Computed values

Within r2SCAN+U, Ca2Fe3O8 (P-1) is found to have an E_form of -2.0 eV atom⁻¹.
V2Mo4Ge3C3 (C2/c) was studied in r²SCAN, where its density of electronic states at εF equals 0.54 per eV per atom.
Within r²SCAN, the Pt-Sn compound Pt7Sn (#225) is found to have a lightness (L*) of 85, a redness (a*) of -1, a colour coordinate b* of 5 and a chroma C* of 5.
the titanium nickel antimonide Ti4NiSb2 (#140) was studied in r²SCAN, where its density of electronic states at εF equals 0.51 per eV per atom.